- CrB-type CaSi in Cmcm: TPSS (remark: doubtful) mean carrier speed at the Fermi energy 3.550 10⁵ m/s
- ordered MoS$_{0.5}$Te$_{1.5}$ in Imm2: optB88-vdW volume 25.5 A^3/atom
- ZnPbSSe in P3m1: DFT (PBEsol) density ρ 5.941 g/cc, ⟨d$_{NN}$⟩ 2.503 Å, length of lattice vector a 3.897 Å, lattice parameter c 8.150 Å, mean bond length between the Pb site and its 4 nearest neighbours 2.932 Å
- B2 TiCo: DFT (PBE) density ρ 6.670 g/cc, ⟨d$_{NN}$⟩ 2.585 Å, length of lattice vector a 2.985 Å, mean bond length between the Ti site and its 8 nearest neighbours 2.585 Å [experiment: a = 2.994 Å (bcc, 298 K)]
- IrRu in P4/mmm, +2.25% (001) biaxial strain: MACE-MPA-0 (machine-learned potential) lowest zone-center optical phonon frequency (negative if imaginary) 121.5 cm^-1
- CrPCl, nanosheet, uniaxial strain of +3% in the sheet plane, transverse to the shortest primitive vector: WC calculated energy band gap 0.76 eV
- ordered Hf$_{0.5}$Ti$_{0.5}$Sb$_{0.5}$P$_{0.5}$ in P6$_3$mc: DFT (r2SCAN) electronic density of states near the Fermi level (within about 0.4 eV) 0.343 states/eV per atom
- GePH$_6$F, nanosheet: PBE0@PBE calculated energy band gap 6.60 eV